Simulation summary

HSE06 gives a (11-20)-oriented surface of SrAuAs [P-6m2, no. 187] (6.7 Å film) (remark: doubtful: it includes the strain energy of another functional's geometry) a surface energy σ of 0.8 J/m^2.
PBEsol predicts that CaTiIr2Ge [I-4m2] has a V/N of 18 Å^3/atom.
PBEsol+DMFT predicts that a film, in (001) orientation, of AgNiO2 (about 7 Å thick (on the ordered crystal's own axes), with Na for the outermost Ag) has a highest long-lived on-site d-electron moment in the paramagnetic (PM) phase of 1.098 μB and a largest instantaneous d-shell magnetic moment of 1.432 μB.
optB86b-vdW gives VPt4Pd2 [C2/m, no. 12] (remark: doubtful: it includes the strain energy of another functional's geometry) a ΔHf of -0.3 eV per atom.
r2SCAN gives a film, in (110) orientation, of TaAuAg (about 8 Å thick, with Cu for the outermost Ag) a workfunction of 4.4 eV.
SevenNet-0 (machine-learned potential) predicts that Y3As2Bi [P-3m1] has a modulus of rigidity (Hill average) of 27.27 GPa, a Young's modulus (Voigt–Reuss–Hill average) of 71.50 GPa, an elastic modulus C11 of 93.09 GPa, an elastic modulus C12 of 39.24 GPa, an elastic modulus C13 of 51.52 GPa and an elastic modulus C33 of 98.85 GPa.
optPBE-vdW predicts that WC-type ZrSe has a V/N of 21 Å^3/atom.
r2SCAN predicts that Bi-site Pb (Pb_{Bi}) in Bi2InS4Cl [C2/m, no. 12] (1 in 6) has a lattice constant a of 12.55 Å, a b lattice parameter of 3.901 Å, a unit cell dimension c of 9.012 Å, an average of the 3 shortest interatomic distances from the doping site of 2.770 Å and a relative variation of the volume per atom of 1.038 %.
MACE-MPA-0 (machine-learned potential) gives KLaZr2O6 [I-42m] a Γ-point frequency of the computational cell's topmost phonon branch of 724.5 cm-1.
PBEsol gives the (111) surface of Hf6Al2N [Fm-3m] (5.0 Å film) a workfunction of 4.3 eV.
HSE06 predicts that a neutral vacant In site (Va_{In}) (12-fold site) in YbCoIn5 [P4/mmm, no. 123] (28-atom cell, from the pure elements) (remark: doubtful: it includes the strain energy of another functional's geometry) has an E_form of 1.3 eV.
PBEsol predicts that a neutral vacant Sr site (Va_{Sr}) in Sr2Rh4PdSb3 [P-4m2, no. 115] (30-atom cell, from the pure elements) has an E_form of 3.6 eV.